Simulation summary

## Ta (Im-3m), V on Ta's site at the 1/2⟨111⟩ 71° mixed dislocation, Burgers vector 1/2⟨111⟩, line along ⟨111⟩, glide plane (110), one defect per 8.5 Å of line
DFT-PBEsol results
distance from V to its nearest atom (in the bulk): 2.79 Å
Löwdin charge of V (in the bulk): 0.37 e